Calculations on Ge on Ga's site with added H near the interface of Si3N4 on the polar faces of GaN (depth 3.2 Å in the GaN, Ga-polar (0001) face against Si3N4, interface 1) with DFT-HSE06 (remark: one site in one model; the passivant doesn't stay bonded at the defect; not checked against measurements) yield a binding energy of H referenced to interstitial H (4.9 Å into GaN), Fermi energy at the VBM of GaN, positive = bound of -0.54 eV and a binding energy of H (positive for bound) referenced to the H interstitial 4.9 Å deep in GaN, E_F at midgap of GaN of -0.54 eV.